Calculated properties

## ordered Sc0.25Ga0.75N (space group Cm)
r²SCAN results
remark: signs depend on the cell's orientation
ions' part of the Pockels coefficient (r23): -0.52 pm/V
ions' part of the Pockels coefficient (r42): -0.43 pm/V
ions' part of the Pockels coefficient (r13): -0.14 pm/V
ions' part of the Pockels coefficient (r51): -0.19 pm/V
ions' part of the Pockels coefficient (r53): -0.43 pm/V
ions' part of the Pockels coefficient (r31): -0.32 pm/V

## KGe3TaO9 (space group P-6c2)
r²SCAN results
remark: signs depend on the cell's orientation
ions' part of the Pockels coefficient (r22): -0.55 pm/V

## ordered Mg0.5Cd0.5Te (space group P3m1)
r2SCAN and r2SCAN+rVV10 results
remark: signs depend on the cell's orientation
ions' part of the Pockels coefficient (r33): 0.03 pm/V
ions' part of the Pockels coefficient (r22): 0.46 pm/V
ions' part of the Pockels coefficient (r13): -0.48 pm/V
ions' part of the Pockels coefficient (r51): -0.33 pm/V

## MgGa2Se4 (magnesium gallium selenide) (space group I-4)
r2SCAN and r2SCAN+rVV10 results
remark: signs depend on the cell's orientation
ions' part of the Pockels coefficient (r41): -0.26 pm/V
ions' part of the Pockels coefficient (r63): 0.17 pm/V
ions' part of the Pockels coefficient (r13): 0.11 pm/V
ions' part of the Pockels coefficient (r51): -0.09 pm/V

## CsB3O5 (cesium triborate) (space group P212121)
r²SCAN results
remark: signs depend on the cell's orientation
ions' part of the Pockels coefficient (r41): 0.86 pm/V
ions' part of the Pockels coefficient (r63): 0.85 pm/V
ions' part of the Pockels coefficient (r52): 0.77 pm/V

## 51R-silicon carbide
r²SCAN results
remark: signs depend on the cell's orientation
ions' part of the Pockels coefficient (r51): -0.25 pm/V
ions' part of the Pockels coefficient (r13): -0.29 pm/V
ions' part of the Pockels coefficient (r33): 0.71 pm/V
ions' part of the Pockels coefficient (r22): 0.02 pm/V

## Zn2MoO4(SeO3) (space group P21)
r²SCAN results
remark: signs depend on the cell's orientation
ions' part of the Pockels coefficient (r32): 1.87 pm/V
ions' part of the Pockels coefficient (r43): 0.80 pm/V
ions' part of the Pockels coefficient (r52): 1.03 pm/V
ions' part of the Pockels coefficient (r41): 0.85 pm/V
ions' part of the Pockels coefficient (r12): 0.30 pm/V
ions' part of the Pockels coefficient (r63): 0.67 pm/V

## SrCaAs2 (space group P-62m)
r2SCAN and r2SCAN+rVV10 results
remark: signs depend on the cell's orientation
ions' part of the Pockels coefficient (r11): 0.18 pm/V

## K2Be2Si6O15 (space group Cmc21)
r²SCAN results
remark: signs depend on the cell's orientation
ions' part of the Pockels coefficient (r23): -0.11 pm/V
ions' part of the Pockels coefficient (r51): 0.06 pm/V
ions' part of the Pockels coefficient (r13): 0.05 pm/V
ions' part of the Pockels coefficient (r42): 0.15 pm/V
ions' part of the Pockels coefficient (r33): 0.04 pm/V

## Sn4OF6 (space group P212121)
r²SCAN results
remark: signs depend on the cell's orientation
ions' part of the Pockels coefficient (r63): 1.09 pm/V
ions' part of the Pockels coefficient (r52): 0.33 pm/V
ions' part of the Pockels coefficient (r41): 0.32 pm/V

## SrScPO (space group Pmc21)
r²SCAN results
remark: signs depend on the cell's orientation
ions' part of the Pockels coefficient (r33): 2.58 pm/V
ions' part of the Pockels coefficient (r42): 0.51 pm/V
ions' part of the Pockels coefficient (r23): 0.20 pm/V
ions' part of the Pockels coefficient (r13): 0.55 pm/V
ions' part of the Pockels coefficient (r51): 0.00 pm/V

## ordered AlSb0.5As0.5 (space group I-42d)
r2SCAN and r2SCAN+rVV10 results
remark: signs depend on the cell's orientation
ions' part of the Pockels coefficient (r41): -0.57 pm/V
ions' part of the Pockels coefficient (r63): -0.59 pm/V